{"formula": "amorphous Si3N4 with 4.3 NH2 and 4.3 NH per nm²", "case": "reaction [C7H5O2]* + MoO2Cl2 → Cl* + [C7H5O2]MoO2Cl at a full inhibitor layer of benzoic acid (bound by PhCOOH + NH2* → C7H5O2* + NH3; 4.3 per nm²), 1.16 nm² cell", "xc": "optB88-vdW//r2SCAN+rVV10", "remark": "not checked against measurements; a higher saddle may lie on the way; its edge-sharing tetrahedra may be unusually reactive; one patch of a glass that a learned potential made; the slab has a lower form", "E_TS relative to the separated reactants [eV]": 2.19, "activation energy E_a referenced to the adsorbed state [eV]": 2.70}
{"formula": "TiN(100) (clean surface)", "case": "reaction [C2F3O2]* + MoCl5 → Cl* + [C2F3O2]MoCl4* at a full inhibitor layer of CF3COOH (bound by CF3COOH → C2O2F3* + ½ H2; 5.6 per nm²), less one molecule per cell,, 1.78 nm² cell", "xc": "optB88-vdW//r2SCAN+rVV10", "remark": "not checked against measurements; from a constrained structure, not a true saddle", "E_TS relative to the separated reactants [eV]": 1.47, "activation energy E_a referenced to the adsorbed state [eV]": 2.09}
{"formula": "pristine Ru(0001)", "case": "reaction Ru(chd)(CO)3 → C9H7O3Ru* + H* (by C-H scission; Ru(chd)(CO)3 = tricarbonyl(1,3-cyclohexadiene)ruthenium) at a full inhibitor layer of acetic acid (bound by AcOH → C2H3O2* + ½ H2; 7.6 per nm²), 1.57 nm² cell", "xc": "r2SCAN+rVV10", "remark": "not checked against measurements; a surface atom is drawn up, over an unknown barrier; from a constrained structure, not a true saddle; the inhibitors move aside, over an unknown barrier", "E_TS relative to the separated reactants [eV]": 5.43, "activation energy E_a referenced to the adsorbed state [eV]": 5.89, "inhibitor-induced shift in transition-state energy (inhibited minus uninhibited surface, each at its best site) [eV]": 8.41}
{"formula": "amorphous TiO2 with 4.1 OH/nm²", "case": "reaction [C2H5O]* + MoCl5 → Cl* + [C2H5O]MoCl4 at a full inhibitor layer of ethanol (bound by EtOH + OH* → C2H5O* + H2O; 4.1 per nm²), less one molecule per cell,, 1.46 nm² cell", "xc": "rev-vdW-DF2//r2SCAN+rVV10", "remark": "not checked against measurements; from a constrained structure, not a true saddle; one patch of a glass that a learned potential made; the products lie above the transition state", "E_TS relative to the separated reactants [eV]": -0.85}
{"formula": "pristine W(110)", "case": "reaction AlMe2(OiPr) → AlC4H10O* + CH3* (AlMe2(OiPr) = isopropoxodimethylaluminium) at a full inhibitor layer of bis(dimethylamino)dimethylsilane (bound by SiMe2(NMe2)2 → SiC4H12N* + C2H6N*; 1.3 per nm²), less one molecule per cell,, 1.48 nm² cell", "xc": "r2SCAN+rVV10", "remark": "not checked against measurements", "E_TS relative to the separated reactants [eV]": -2.67, "activation energy E_a referenced to the adsorbed state [eV]": 0.07, "inhibitor-induced shift in transition-state energy (inhibited minus uninhibited surface, each at its best site) [eV]": 0.32, "ΔE, separated reactants → adsorbed products [eV]": -3.05}
{"formula": "amorphous Al2O3 with 7.2 OH/nm²", "case": "reaction O-H* + MoCp2H2 → O-MoH2(C5H5)* + CpH (MoCp2H2 = bis(cyclopentadienyl)dihydridomolybdenum) at a full inhibitor layer of aniline (bound by aniline + OH* → C6H6N* + H2O; 4.5 per nm²), 1.11 nm² cell", "xc": "r2SCAN+rVV10", "remark": "not checked against measurements; from a constrained structure, not a true saddle; one patch of a glass that a learned potential made; the slab has a lower form", "E_TS relative to the separated reactants [eV]": 7.30, "activation energy E_a referenced to the adsorbed state [eV]": 7.80, "inhibitor-induced shift in transition-state energy (inhibited minus uninhibited surface, each at its best site) [eV]": 6.69}
{"formula": "hydroxylated monoclinic HfO2(-111) with 2.3×10¹⁴ cm⁻² terminal and 2.3×10¹⁴ cm⁻² bridging OH groups", "case": "reaction Mo(CO)6 → Mo(CO)5* + CO (neutral ligand's displacement), 1.31 nm² cell", "xc": "ωB97M-V//r2SCAN+rVV10", "remark": "not checked against measurements; the barrier may be largely the molecule's release from another site", "E_TS relative to separated reactants [eV]": 0.28, "activation energy of the reverse reaction starting from the adsorbed products [eV]": 0.86}
{"formula": "amorphous Si44N62H26 (a model of SiN:H at 20 at.% H concentration)", "case": "reaction Si-H + H2 → Si-H + H2 of one molecule with one Si-H bond, lowest found in a search over such bonds", "xc": "r2SCAN+rVV10", "remark": "barely checked against measurements; the glass is a bond-switching model; probably about 0.2 eV too low, to judge by coupled cluster on molecules", "energy of the transition state with respect to the separated reactants (free molecule and glass) [eV]": 1.70}